compound  symmetry  system  functional  remark  result
β-silicon nitride  -  complex formed by the oxygen interstitial and the hydrogen interstitial, spin magnetic moments of 1 and 0 μB in charge states 0 and -1, respectively, metastable in charge state 0  HISS  one charge is never the lowest (negative U)  configuration coordinate displacement ΔQ for the 0/-1 transition 2.91 amu^½ Å; maximum atomic displacement between charge states 0 and -1 0.47 angstrom
amorphous InGaZnO4 of low density (5.53 g/cm³)  -  O atom (neighbours Ga at 1.84 Å (which has 5 O), In at 2.10 Å (5 O), In at 2.15 Å (6 O)), defect-free, quenched sample 2, 1 eV broadening, energy scale calibrated to ZnO's measured peak  r²SCAN with half a core hole  such values missed their lab check; a learned potential made the glass  O K-edge onset energy (σ = 0.25 Mb) 531.50 eV; center of gravity of the O K-edge absorption from 528 to 548 eV 538.81 eV; location of the 1st of 6 maxima in the O K-edge absorption cross-section 532.9 eV; energy of the 2nd of 6 peaks in the O K-edge XANES 534.8 eV; oxygen K-edge NEXAFS peak position (3rd peak out of 6) 537.4 eV; O K-edge NEXAFS peak position (4th of 6) 538.8 eV
the reaction CH3NHCCH2* → CH2CNHCH2* + H* on Rh(111)  -  -  harmonic transition-state theory on RPBE//rev-vdW-DF2  -  log10 of the rate constant of the forward reaction in s⁻¹ at 200 °C 6.8; log10 of the rate constant of the forward reaction in s⁻¹ at 300 °C 8.0; log10 of the rate constant of the forward reaction in s⁻¹ at 400 °C 8.8; log10 of the reverse rate coefficient in s⁻¹ per surface site at 300 °C, for unit coverages of the reacting species 7.8
interstitial C at the asymmetric 52.2° grain boundary (3 -4 0)/(2 -11 10) (Σ75) in bcc Mo  -  site ranked 57 of 140 from the most stable by a learned potential, 0.67 solute atoms per nm²  LAK + Landauer transport  the same calculation in r2SCAN missed its lab check on pure metals' clean boundaries  impurity-induced excess boundary resistance (resistance × area) 0.032 fΩ m²; areal resistance 1.03 fΩ m²; mean probability of electron backscattering into the (3 $\bar{4}$ 0) grain for incidence from that grain 54.3 %; mean probability of electron backscattering into the (2 $\bar{1}$1 10) grain for incidence from that grain 53.6 %; ballistic Landauer conductance per unit area 0.5234 ×10¹⁵ S/m²
clean NiSi(010) (Pnma setting, b the shortest axis)  -  surface Ni atom (bonded to H and 4 Si, and to Si of the adsorbate; 0.1 Å below the adsorbate-free surface's top heavy atom) beside reacted SiH2 (split into SiH (on Ni and Si) and H (on Ni)), θ = 0.89 nm⁻²  PBEsol ΔSCF on r²SCAN+rVV10 geometries  its lab check passed, but had no case like this; the thin slab distorts; the surface is metastable, as it has a lower form; other products may be lower  Ni 2p3/2 CLS relative to the substrate component -0.67 eV
TaF adsorbate on TaSi$_{2}$(10$\bar{1}$2), Si-terminated  -  -  rev-vdW-DF2  -  q$_{ads}$ (Bader) 0.60 e; ΔΦ (after minus before adsorption) at one adsorbate per 1.53 nm² 0.14 eV; top harmonic vibrational frequency of the adsorbed species 625 1/cm
Mg-doped GaAs (F-43m, 8.1×10²⁰ cm⁻³, 3.7% of Ga sites substituted)  -  without spin-orbit coupling, periodic arrangement of neutral dopant atoms, undoped bulk r2SCAN cell dimensions  TASK on r²SCAN geometries  not checked against measurements  Fermi level position below the valence band maximum 0.243 eV; depth of the Fermi level below the CBM 1.783 eV
NiAl (nickel monoaluminide)  Pm$\bar{3}$m  (3 $\bar{1}$ 1) face, unreconstructed, vicinal to Al-ended (100), second lowest-energy edge termination in PBEsol at midway chemical potentials, whose least coordinated atom is Al with 6 neighbours, stoichiometric  RPBE on rescaled PBEsol geometries  not checked against measurements  surface formation energy (chemical potentials midway between the pure elements' limits) 1.9 J/m²